the aqueous conversion of [La(NO3)(OH)(H2O)6]⁺ (distorted dodecahedral, singlet, ligand bound by 1 O) to [La(NO3)(OH)(H2O)5]⁺ (dodecahedral, singlet, ligand bound by 2 O) (balanced by liquid water; ligand, in any protonation state: nitrate) was studied in PBE0-D3(BJ)/SMD//B3LYP-D4 with no outer waters (remark: not checked against measurements), where its standard free energy change ΔG° at 25 °C equals -12.0 kJ/mol.
Within r2SCAN+rVV10, a free-standing (101) film of 6 cation layers cut from anatase (I41/amd) TiO2 (2×1 cell, bare, doped with 2 Dy for Ti and 1 O vacancy per 39 Å² cell, dopants in the second cation layer) (remark: not checked against measurements) is found to have a solution energy (taking up bixbyite Dy2O3 and giving off rutile TiO2) of 0.816 eV per Dy and a change in vacuum-level discontinuity on dopant incorporation (surface near the dopants minus remote surface) of -0.44 eV.
Within r²SCAN, an In atom (bonded to 5 O; 2.81 Å from the defect) at interstitial H (charge -1; as a hydroxyl; nearest metals Zn at 2.6 Å, In at 2.8 Å, Ga at 2.8 Å, In at 2.8 Å and Zn at 2.9 Å) in amorphous In-Ga-Zn oxide (In:Ga:Zn = 3:1:2) (remark: not checked against measurements; a learned potential made the glass; it may ionize in a larger cell; metals trap two of the electrons, and in HSE06 such forms are almost never as stable as charge +1; without the cell's charged background, about 0.2 eV higher per unit of positive charge; with the core hole its sign may differ) is found to have an In 1s XPS binding energy shift (initial-state approximation) referenced to the mean of all In sites in the defect-free film of 0.11 eV and an initial-state In 1s core-level shift (CLS) from the same atom's binding energy in the pristine structure of 0.12 eV.
N on P's site next to interstitial H in zinc-blende InP (F-43m) (charge 0, spin 1/2, about C3v symmetry, nucleus: N with 1 H at 1.03 Å and 3 In at 2.23 Å, part of the defect, 3.35 Å from the atom with the most spin) was studied in PBEsol on HSE06 geometries, where its a_iso(¹⁴N) equals 55.9 MHz, its ¹⁴N anisotropic hyperfine constant b (A∥ = a + 2b) equals 2.48 MHz, its CQ(¹⁴N) equals 0.08 MHz and its ∫(ρ↑ − ρ↓) dV over the atom's Voronoi cell equals 0.055 electrons.